First-principles data

free-standing (110) slab of monoclinic (P21/c) ZrO₂ with 8 cation layers, surface loading of 1 NH₃ for every 39 Å² of each face by PBEsol on r2SCAN+rVV10 geometries (remark: not checked against measurements; sensitive to the arrangement of H) → magnitude of the difference between its faces' vacuum levels 0.00 eV
OH-terminated amorphous HfO₂ (6.7 OH nm⁻²), inhibitor layer of benzenethiol (bound by PhSH + OH* → C6H5S* + H2O), slab cell with a surface area of 1.19 nm² by HSE06-D3(BJ)//r2SCAN+rVV10 (remark: r2SCAN+rVV10 missed its lab check on layers' densities and losses; one patch of a glass that a learned potential made; the full layer is unfavourable at 200 °C and 100 Pa) → reaction energy per added molecule (from 3.3 to 4.2 per nm²) 0.10 eV, reaction energy per added molecule (from 4.2 to 5 per nm²) 1.16 eV
bare (0001) face of ruthenium, inhibitor layer of acetic acid (bound by AcOH → C2H3O2* + ½ H2), slab cell with a surface area of 1.57 nm² by optB88-vdW//r2SCAN+rVV10 (remark: r2SCAN+rVV10 missed its lab check on layers' densities and losses) → saturation coverage (until sites run out or further molecules gain over 1.2 eV less than the first) 7.6 molecules per nm²
AlN (aluminum nitride), Hf_Al defect, q = +1, defect density 1×10²⁰ cm⁻³, without phonon-carrier scattering, orientational average by PBEsol (partly with r2SCAN force constants) + T-matrix and Boltzmann transport (remark: the same calculation in r2SCAN missed its lab check on dopants that give free carriers; the defect's scattering is probably a little low) → reduction of the lattice thermal conductivity at 300 K 66 %, added thermal resistivity at 300 K 6.3 m K/kW
amorphous InGaZnO4 (cooled at 270 K/ps), O atom (neighbours Ga at 1.83 Å (which has 4 O), In at 2.10 Å (5 O), In at 2.30 Å (5 O)), defect-free, quenched sample 3, 1 eV broadening, energy scale calibrated to ZnO's measured peak by r2SCAN with half a core hole (remark: such values missed their lab check; a learned potential made the glass) → onset of the O K-edge absorption (where the cross-section reaches 0.25 Mb) 531.32 eV, centroid of the O K-edge absorption (over 528 to 548 eV) 538.46 eV, peak energy of the O K-edge absorption (1st of 3 peaks) 533.2 eV, peak energy of the O K-edge absorption (2nd of 3 peaks) 535.9 eV, peak energy of the O K-edge absorption (3rd of 3 peaks) 538.8 eV
Sc impurity at the Σ9 (221)[11̄0] symmetric tilt grain boundary in face-centered cubic Cu, solute concentration at the boundary of 1 atom/0.77 nm² by RPBE (remark: the same calculation in r2SCAN missed its lab check) → segregation energy from a substitutional site in bulk Cu (negative if bound) (most stable site) -0.51 eV
ZnO (zinc oxide), V_Zn-Al_Zn associate, charge 0, spin 1/2, about C1 symmetry, nucleus: O with 3 Zn at 2.00 to 2.01 Å, with the most spin by DD-PBE0 on HSE06 geometries → isotropic ¹⁷O hyperfine coupling a -52.5 MHz, axial ¹⁷O hyperfine coupling b (A∥ = a + 2b) -125 MHz, quadrupole coupling eQVzz/h of ¹⁷O -13.0 MHz, net spin on the atom (in its Voronoi cell) 0.852 electrons
hydrogen interstitial (H_i) in the vicinity of the monolayer MoS₂/a-HfO₂ interface, 4.3 Å deep in the a-HfO₂ layer measured from interface 1, with bonds to 1 Hf and 1 O when charged +1, and to 2 Hf when charged -1 by HSE06+D3(BJ) (remark: one site in one model; one charge is only metastable; its depth differs with its charge; this method missed its lab check; includes rebonding) → mass-weighted displacement ΔQ between the charge states (+1/-1) 10.8 amu^½ Å
As₂Se₃ glass, reaction As-As + H2O → As-OH + H-As of one molecule with one As-As bond, at one 2.55 Å bond picked as typical, with the attacked As bonded to 2 Se and 1 As, and the leaving As to 2 Se and 1 As at angles of 101° and 103° to the bond by PBE0-D3(BJ) on r2SCAN+rVV10 geometries (remark: the same calculation in r2SCAN+rVV10 missed its lab check on reaction energies; a learned potential made the glass; the attacked bond doesn't fully break) → reaction energy (from the free gas and the empty glass, negative if favourable) 1.26 eV
Mo(110), with half a layer of O in threefold hollows (2×1), C atom (in C6H15O3Si; bonded to 3 H and C; one of 3 alike) of reacted Si(OEt)4 (split into C6H15O3Si (on Mo and O) and C2H5O (on Mo)), coverage 0.89 per nm² by r2SCAN+rVV10 (remark: other products may be lower) → bond length C-H 1.09 Å, bond length C-C 1.51 Å, height above the adsorbate-free surface's top heavy atom 4.0 Å
β-silicon nitride, V_Si-V_N associate, charge +1, spin 1, on the N site with 3 Si at a mean 1.73 Å, about C1 symmetry, nucleus: N with 2 Si at 1.71 to 1.72 Å, 3.02 Å from the atom with the most spin by HSE06 hybrid DFT → isotropic ¹⁴N hyperfine coupling a 17.8 MHz, axial ¹⁴N hyperfine coupling b (A∥ = a + 2b) 18.4 MHz, quadrupole coupling eQVzz/h of ¹⁴N 4.55 MHz, field-gradient asymmetry η 0.55, net spin on the atom (in its Voronoi cell) 0.780 electrons, net s spin on the atom (in its PAW sphere) 0.022 electrons
interstitial hydrogen near the interface between amorphous Al₂O₃ and the underlying amorphous InGaZn₄O₇, within amorphous InGaZn₄O₇, 1.2 Å off interface 1, attached to 1 O in charge state q = +1, to 1 In in charge state q = -1 by HISS (remark: one site in one model; its depth differs with its charge; the same calculation in HSE06 missed its lab check) → effective correlation energy U (charge 0) -3.48 eV
clean AlN(10-10), reaction Zn (adatom) + Al (top layer) → Zn (top layer) + Al (adatom) (an adatom's exchange into the top layer), 1.23 nm² cell by transition-state theory on ωB97M-V//r2SCAN+rVV10 (remark: not checked against measurements) → log10 of the rate constant of crossing the barrier in s⁻¹ (1100 °C) 4.4, log10 of the rate constant of crossing the barrier in s⁻¹ (1350 °C) 5.7, log10 of the rate constant of crossing the barrier in s⁻¹ (1600 °C) 6.7
θ-copper dialuminide in I4/mcm, Ga_Cu defect by RPBE (remark: not checked against measurements) → lowest principal value of the elastic dipole (positive if it expands the crystal) 3.8 eV, middle principal value of the elastic dipole (positive if it expands the crystal) 3.8 eV, highest principal value of the elastic dipole (positive if it expands the crystal) 5.1 eV
H elimination from adsorbed cyclo[CH(SiH)CHCHCHCH] to adsorbed cyclo[CH(Si)CHCHCHCH] plus adsorbed H on the Si-terminated NbSi₂(101̄2) surface by r2SCAN+rVV10//rev-vdW-DF2 (remark: not checked against measurements) → reaction energy (each species adsorbed separately) -0.42 eV
the gas-phase dissociation FeI2 → FeI + I by PBE0-D3(BJ)//ωB97X-D3(BJ) (remark: not checked against measurements; a ground state's spin is unsure) → bond dissociation energy at 0 K 3.39 eV
step from cyclo[CCHCHCHCHCH]* and O* (initial state) to cyclo[CCCHCHCHCH]* and OH* (final state) on the Ir(111) facet by harmonic transition-state theory on optB88-vdW//rev-vdW-DF2 (remark: the same calculation in rev-vdW-DF2 missed its lab check on barriers) → log10 of the forward rate constant in s⁻¹ (200 °C, per site at unit coverages) -2.3, log10 of the forward rate constant in s⁻¹ (300 °C, per site at unit coverages) 0.5, log10 of the forward rate constant in s⁻¹ (400 °C, per site at unit coverages) 2.5, log10 of the backward rate constant in s⁻¹ (300 °C, per site at unit coverages) 2.1
monolayer HfS₂ on monolayer GaS in antiparallel AbbA CbA stacking, stacking sequence read from the bottom up, capital letters denote anions, lattice-matched by strain by optB86b-vdW (remark: not checked against measurements) → valence band maximum relative to the vacuum above -6.289 eV, conduction band minimum relative to the vacuum above -5.337 eV
amorphous SiO₂ with a surface OH density of 4.1 nm⁻², Si atom (in SiH2; bonded to 2 H, and to O and Si of the surface) of reacted SiH2 (inserted into a surface Si-O bond), surface coverage 0.69 nm⁻² by HSE06 ΔSCF on r2SCAN+rVV10 geometries (remark: not checked against measurements; one small patch, and a learned potential made the glass; the surface is metastable, as it has a lower form; other products may be lower) → core-level Si 2p3/2 binding-energy shift (relative to Si bonded to 2 H in gaseous SiH2) -1.16 eV
beta-gallium oxide, P_Ga defect, Ga site (4 × O, 1.84–1.87 Å), q = +2 by r2SCAN meta-GGA (remark: such values missed their lab check) → initial-state O 1s binding-energy shift from the perfect crystal (one atom 1.5 Å from the defect's centre) 1.71 eV, initial-state O 1s binding-energy shift from the perfect crystal (one atom 1.6 Å from the defect's centre, the lower in value of 2 sorts there) 1.24 eV, initial-state O 1s binding-energy shift from the perfect crystal (mean over 2 atoms 1.6 Å from the defect's centre, the higher in value of 2 sorts there) 1.90 eV, initial-state O 1s binding-energy shift from the perfect crystal (mean over 2 atoms 3.3 Å from the defect's centre, the lower in value of 2 sorts there) 0.52 eV, initial-state O 1s binding-energy shift from the perfect crystal (one atom 3.3 Å from the defect's centre, the higher in value of 2 sorts there) 0.71 eV, initial-state O 1s binding-energy shift from the perfect crystal (mean over 2 atoms 3.4 Å from the defect's centre) 0.67 eV
m-ZrO₂ (space group P21/c) with substitutional La at 12.5% and Si at 6.25% of cation sites plus charge-compensating vacancies at 3.12% of O sites, zero external stress, random alloy modelled by one Zr₂₆La₄Si₂O₆₂ SQS by DFT (PBEsol) → mean static permittivity (at fixed strain) 21.5, lowest principal static permittivity (at fixed strain) 19.2, middle principal static permittivity (at fixed strain) 21.4, highest principal static permittivity (at fixed strain) 23.9
a-Hf₀.₅Zr₀.₅O₂/a-SiO₂ stack, mean line of the regular O atoms inside the amorphous SiO2 in a stack by PBEsol ΔSCF on HSE06 geometries (remark: one small model of the interface; includes this model's interface dipole) → core-level O 1s binding energy (from the valence band maximum of amorphous Hf0.5Zr0.5O2, calibrated to one measured line) 530.36 eV
amorphous Si₄₀C₄₄H₆₀ (SiC:H, [H] = 42 at.%), reaction Si-CH3 + NH3 → Si-NH2 + CH4 of one molecule with one Si-CH3 bond, at one 1.87 Å bond picked for a low transition state, with the attacked Si bonded to 1 H and 3 C, and the leaving C to 3 H and 1 Si at angles of 107°, 112° and 114° to the bond by rev-vdW-DF2 on r2SCAN+rVV10 geometries (remark: the same calculation in r2SCAN+rVV10 missed its lab check on reaction energies; the glass is a bond-switching model) → reaction energy (from the free gas and the empty glass, with the by-product removed to the gas, negative if favourable) -0.57 eV
gas-phase reaction Hf2F8 → 2 HfF4 by ωB97M(2)//PBE0-D3(BJ) (remark: not checked against measurements) → dissociation enthalpy at 298 K 103.6 kJ/mol